DFT results

crystal; space group; method; theoretical excess of the least direct gap over the band gap, by the optimally tuned hybrid [eV]
Zn12SnSi5O24; P1, triclinic; an optimally tuned hybrid (PBE-based, with a spin-orbit correction); 0.00
Zn3Se2S; Cc, monoclinic; an optimally tuned hybrid (PBE-based, with a spin-orbit correction); 0.00